Calculated properties

Calculations on an unsupported 5-cation-layer HfO₂ (111) slab cleaved from the cubic Fm-3m phase (at +1.5% biaxial strain, bare, held to its symmetry) with PBEsol on r²SCAN+rVV10 geometries (remark: not checked against measurements) yield a relative energy of the identically strained bulk counterpart (unstrained monoclinic P21/c bulk taken as zero) of 217.3 meV per cation.
With DFT (r2SCAN), we obtain for an In atom (neighbours O at 2.12, 2.13, 2.13, 2.16 and 2.18 Å; nearest metal Zn at 3.13 Å; 4.85 Å from the defect) at an O vacancy (charge +1; the missing O was bonded to 3 In and 1 Zn; nearest metals Zn at 1.9 Å, In at 2.1 Å, In at 2.6 Å, In at 2.6 Å and In at 3.2 Å) in amorphous oxide with a metal composition of In:Ga:Zn = 2:1:3 (remark: a learned potential made the glass; it may ionize in a larger cell; this form is never the stable one in HSE06) an integrated s spin density within the atom's PAW sphere of 0.003 electrons, a p-projected spin density integrated over the atomic PAW sphere of 0.002 electrons and a d contribution to the atomic spin moment inside the PAW sphere of 0.001 electrons.
With CCSD(T)//ωB97X-D3(BJ), we obtain for the gas-phase dissociative ionization e⁻ + Pd(allyl)(OH) → Pd(OH)⁺ + allyl + 2 e⁻ (remark: not checked against measurements; a large triples correction) a thermochemical onset at 0 K of 12.06 eV.
With HSE06 on r²SCAN geometries, we obtain for Si-site Mg impurity at the 30-degree Shockley partial dislocation in Si (space group Fd-3m) (Burgers vector 1/6⟨112⟩, line along ⟨110⟩, glide plane (111), core structure: glide set, with its core atoms paired along the line, one defect per 15.4 Å of line) (remark: the same calculation in r2SCAN missed its lab check) a defect–dislocation interaction energy at EF = Eg/2 above the VBM, attraction counted as positive, charge 0 at the core and -1 in bulk of 1.02 eV, a binding energy to the dislocation in charge state 0 (positive = attractive) of 1.15 eV, a binding energy to the dislocation in charge state -1 (positive = attractive) of 0.96 eV and a binding energy to the dislocation in charge state -2 (positive = attractive) of 0.77 eV.
Calculations on the reaction TaCp(CO)* → Ta(CO)* + (Cp)* on N-terminated ε-TaN(10-11) with RPBE//rev-vdW-DF2 (remark: no saddle, and the path may rise further) yield a proposed-path barrier height above the adsorbed initial state of 1.99 eV.
With rev-vdW-DF2//r²SCAN+rVV10, we obtain for the etch step (*O)2SiF2 + CH2F2(g) → (*O)SiF3 + *OCH2F (CH2F2 breaking the Si-O back bond; once the site has reacted with 1 HF) on α-cristobalite SiO2(101) with 4.9 single silanols per nm² (1.63 nm² cell) (remark: not checked against measurements) an energy change on adsorption of the intact reactant (negative if bound) of -0.28 eV, a product energy relative to the separated reactants of -0.03 eV and a reaction energy at the most favourable site found (product relative to separated reactants) of -0.21 eV.
With hybrid DFT (HSE06), we obtain for carbon at the nitrogen position (C_N) in Si₂N₂O (space group Cmc2₁) (charge 0, spin 1/2, about C1 symmetry, nucleus: O with 2 Si at 1.62 to 1.63 Å, 2.82 Å from the atom with the most spin) an oxygen-17 hyperfine interaction tensor eigenvalue closest to zero of -2.47 MHz, a ¹⁷O HFC principal value Aii (second largest in magnitude) of -2.53 MHz, an oxygen-17 hyperfine interaction tensor eigenvalue farthest from zero of -12.6 MHz and an A_iso^core(¹⁷O) of 2.51 MHz.
Calculations on monoclinic (P21/c) ZrO2 with Be on 6.25% of the cation sites and compensating vacancies on 3.12% of the O sites (stress-free, one quasi-random Zr30Be2O62 cell) with DFT (r2SCAN) yield a ⟨ε^S⟩, static relative permittivity of 18.6, a lowest principal static dielectric constant at constant strain of 16.0, an ε2^S (static, ε1^S ≤ ε2^S ≤ ε3^S, principal values) of 19.2 and a greatest principal value of the static relative permittivity tensor at zero strain change of 20.6.
Calculations on a Zn atom (with a share of the trapped electrons; neighbours O at 1.94 and 2.13 Å; H at 1.86 Å; nearest metal Ga at 2.46 Å; 1.75 Å from the defect) at an O vacancy holding one H (charge -1; as H on metal; the missing O was bonded to 1 In, 2 Ga and 1 Zn; nearest metals Zn at 1.8 Å, Ga at 2.2 Å, Ga at 2.4 Å, In at 2.5 Å and Ga at 2.9 Å) in a-InGaZnO₄ with HSE06 on r²SCAN geometries (remark: such values missed their lab check; a learned potential made the glass; it may ionize in a larger cell; metals trap two of the electrons, and in HSE06 such forms are almost never as stable as charge +1; includes a lasting rearrangement of the glass; the sign means little, as η is near 1) yield a ⁶⁷Zn C_Q of -20.9 MHz and a quadrupolar asymmetry of 0.98.
With PBE0-D3(BJ)//ωB97X-D3(BJ), we obtain for the gas-phase dissociation FeCpH(CO) → FeCpH + CO (remark: not checked against measurements) a BDE(0 K) of 0.89 eV.
Calculations on a Si atom (bonded to 4 O at 1.57 to 1.77 Å; 2.1 Å from the defect's centre; 5.9 Å into the amorphous SiO2 from the interface) at an O vacancy (charge +2; 4.4 Å into the amorphous SiO2 from the interface) in a stack of bilayer model 2 of a-SiO₂ on top of a-InGaZnO₄ with r²SCAN ΔSCF on HSE06 geometries (remark: atoms' shifts narrowly missed their lab check; one small model of the interface; not converged with the cell's size; a final state kept from drawing electrons into an empty level; the frozen core made Si's shifts 12% too large in test molecules) yield a Si 2p binding energy shift relative to the average inside the defect-free amorphous SiO₂ of 2.43 eV.
With ωB97M-V//ωB97X-D3(BJ), we obtain for the gas-phase protolysis SiCl(CH3)3 + N2H4 → SiCl(CH3)2(NHNH2) + CH4 an Eckart transmission coefficient for the highest-energy transition state at 100 °C of 3.5, an Eckart transmission coefficient for the highest-energy transition state at 200 °C of 2, an Eckart transmission coefficient for the highest-energy transition state at 300 °C of 1.6 and an Eckart transmission coefficient for the highest-energy transition state at 400 °C of 1.4.
Calculations on the band of the free N-H stretch of weakly hydrogen-bonded NH2 bonded to Si (one mode per cell) at the reacting site after the step N-HfCl3* + NH3 → N-HfCl2(NH2)* + HCl (earlier: HfCl4 binds at N-H and loses Cl as HCl) on β-Si₃N₄(0001) with NH₂ and NH coverages of 6.0 and 6.0 nm⁻² (1.5 nm² cell) with rev-vdW-DF2 (remark: such values missed their lab check in r2SCAN+rVV10; the product may have lower forms) yield a harmonic normal-mode frequency of 3444 cm⁻¹.
Calculations on [Au(NH₃)(H₂O)]+ (solvent: water) (linear, singlet) with ωB97M-V/SMD//B3LYP-D4 with no outer waters yield a HOMO energy of -10.090 eV, an ε_LUMO (orbital may be diffuse) of 0.643 eV, a continuum-model energy of solvation of -280.1 kJ/mol and a total dipole moment (COM origin) of 2.23 D.
Calculations on the surface reaction CN(a) → C(a) + N(a) on the Ir(111) facet with rev-vdW-DF2 yield a breaking C-N bond distance at the TS of 1.79 Å, an imaginary frequency of the transition state (magnitude, rigid slab) of 444 cm⁻¹, a net QTAIM charge on the adsorbate in the transition state of -0.93 e and a zero-point energy contribution to the forward activation barrier of -0.07 eV.
With RPBE, we obtain for Ru (space group P6₃/mmc) (in tension along [10-11], other stresses relaxed) a true stress at 10% elongation of 26.1 GPa, a true stress at 10.6% elongation of 25.4 GPa, a true stress at 11.2% elongation of 22.8 GPa and a true stress at 12.5% elongation of -21.1 GPa.